AgRhIrO$_{6}$ (P$\bar{3}$1c, no. 163); r2SCAN meta-GGA; heat of formation: -0.61 eV per atom
SrNiZn$_{2}$Ga (Imm2, no. 44); r2SCAN meta-GGA; heat of formation: -0.26 eV per atom
C$_{5}$H$_{6}$N$_{4}$O$_{5}$ (P2$_{1}$/c, no. 14); r2SCAN+rVV10; heat of formation: -0.21 eV per atom
SrMgAuZn$_{2}$ (Imm2, no. 44); r2SCAN meta-GGA; heat of formation: -0.42 eV per atom
SnTcF$_{6}$ (R$\bar{3}$, no. 148); r2SCAN meta-GGA; heat of formation: -2.42 eV per atom
LaNiSi (P6$_{3}$/mmc, no. 194); r2SCAN meta-GGA; heat of formation: -0.73 eV per atom
PdSbTe4 (P2/m); r2SCAN+rVV10; heat of formation: -0.18 eV per atom
GdRhBr$_{6}$ (C2, no. 5); r2SCAN+rVV10; heat of formation: -1.29 eV per atom
CaAg2In (Fm-3m); r2SCAN meta-GGA; heat of formation: -0.32 eV per atom
Sc2CoCu (P4/mmm); r2SCAN meta-GGA; heat of formation: -0.27 eV per atom
WPt$_{5}$Cu$_{2}$ (I4/mmm, no. 139); r2SCAN meta-GGA; heat of formation: -0.20 eV per atom
PdIr$_{5}$S$_{8}$ (F$\bar{4}$3m, no. 216); r2SCAN meta-GGA; heat of formation: -0.40 eV per atom
BaPt$_{6}$Ga$_{4}$ (P$\bar{6}$m2, no. 187); r2SCAN meta-GGA; heat of formation: -0.74 eV per atom
Zr$_{2}$Cu$_{2}$In (P4/mbm, no. 127); r2SCAN meta-GGA; heat of formation: -0.32 eV per atom
Sc$_{2}$Ru$_{3}$Sn (P$\bar{3}$m1, no. 164); r2SCAN meta-GGA; heat of formation: -0.56 eV per atom
BaAg$_{2}$ (I4$_{1}$/amd, no. 141); r2SCAN meta-GGA; heat of formation: -0.27 eV per atom
Zr$_{2}$Ni$_{4}$ZnAl (P$\bar{3}$m1, no. 164); r2SCAN meta-GGA; heat of formation: -0.53 eV per atom
TiFe$_{3}$Al$_{2}$ (P4/mmm, no. 123); r2SCAN meta-GGA; heat of formation: -0.21 eV per atom
PdCu$_{14}$Si (Amm2, no. 38); r2SCAN meta-GGA; heat of formation: -0.05 eV per atom
TiW$_{2}$Ir$_{9}$ (P4/mmm, no. 123); r2SCAN meta-GGA; heat of formation: -0.50 eV per atom
Pt$_{2}$MnAl (I4/mmm, no. 139); r2SCAN meta-GGA; heat of formation: -0.88 eV per atom
TiFeIrSn (F$\bar{4}$3m, no. 216); r2SCAN meta-GGA; heat of formation: -0.44 eV per atom
Hf2Bi (C2/m); r2SCAN meta-GGA; heat of formation: -0.21 eV per atom
Tl$_{2}$SrMgCl$_{6}$ (R$\bar{3}$, no. 148); r2SCAN+rVV10; heat of formation: -2.01 eV per atom
La$_{2}$AlP$_{3}$ (C2/c, no. 15); r2SCAN meta-GGA; heat of formation: -1.37 eV per atom
U$_{2}$Ni$_{21}$B$_{6}$ (Fm$\bar{3}$m, no. 225); r2SCAN meta-GGA; heat of formation: -0.30 eV per atom
La$_{2}$Cu$_{2}$I (P$\bar{6}$m2, no. 187); r2SCAN+rVV10; heat of formation: -0.68 eV per atom
Cs$_{2}$SrMgF$_{6}$ (P4/mmm, no. 123); r2SCAN meta-GGA; heat of formation: -3.54 eV per atom
UHSeI (R3m, no. 160); r2SCAN+rVV10; heat of formation: -1.10 eV per atom
LaAuN (I4/mmm, no. 139); r2SCAN meta-GGA; heat of formation: -1.01 eV per atom
ordered Zr$_{0.5}$Ti$_{0.5}$Ni$_{2}$ (F$\bar{4}$3m, no. 216); r2SCAN meta-GGA; heat of formation: -0.37 eV per atom
AgSe6Br2 (P-1); r2SCAN+rVV10; heat of formation: -0.10 eV per atom